## SrCu4Ga4 [No. 87]
BEEF-vdW results
density of states within about 0.2 eV of the Fermi level: 0.216 states/eV per atom

## PtB [No. 69]
HSE12s results
theoretical band gap: 0.00 eV

## Au2Sb [No. 194], (0001)-oriented surface, 12.8 Å film
PET-OMat-S (machine-learned potential) results
surface energy: 0.94 J/m²

## ordered Sc2As0.5Sb0.5Bi [No. 10], P_Bi center (site 1 of 2), 1 in 8
SOGGA results
remark: doubtful: it includes the strain energy of another functional's geometry
substitution energy: -0.78 eV

## Bi2Te3-type In2Te3, P_In center, 1 in 14
r2SCAN+rVV10 results
substitution energy: 1.00 eV

## MgSc3Pd2 [P4/mmm], (110) surface, 7.1 Å film
r2SCAN+D3(BJ)-ATM results
remark: doubtful
density of states within about 0.2 eV of the Fermi level: 0.888 states/eV per atom

## CaMg2P2O8 [P-3], (10-11) surface, 3.8 Å film
HSE06 results
electron affinity: 2.12 eV

## Mg4YCu2 [No. 166], (10-11)-oriented surface, 8.1 Å film
r2SCAN+SOC results
density of states within about 0.2 eV of the Fermi level: 0.548 states/eV per atom

## BaIrAs2, (001)-cut slab, about 11 Å thick (on the ordered crystal's own axes), with Ni for the outermost Ir
r²SCAN results
density of states within about 0.2 eV of the Fermi level: 0.600 states/eV per atom

## VIr6Rh [P4/mmm], Nb substituting for V, 1 in 4
r²SCAN results
density of states within about 0.4 eV of the Fermi level: 0.885 states/eV per atom

## Sb3Se2 [No. 166], neutral V_Sb center (3-fold site), 35-atom cell, Sb-rich
optB88-vdW results
remark: doubtful: it includes the strain energy of another functional's geometry
defect formation energy: 0.95 eV

## LaPt4Zn [No. 65], Al_Zn center, 1 in 6
r²SCAN results
substitution energy: -1.21 eV

## PbCdSe2 [No. 12], In_Pb center (site 1 of 2), 1 in 12
r²SCAN results
theoretical widest gap near the Fermi level: 0.502 eV
theoretical gap between filled and empty levels: 0.000 eV

## KCaBr3 [No. 148]
HSE06 results
theoretical band gap: 5.89 eV

## Sc2SiO5 [I41/amd], neutral O vacancy (4-fold site), 32-atom cell
BEEF-vdW results
remark: doubtful: the moment doesn't fit the electron count, so bands are partly filled on this k-mesh
net spin moment of the cell: 1.346 μB
largest spin moment on one atom: 0.126 μB

## AuCu3 [No. 47], (110)-oriented surface, 8.6 Å film
r2SCAN+rVV10+SOC results
density of states within about 0.2 eV of the Fermi level: 0.310 states/eV per atom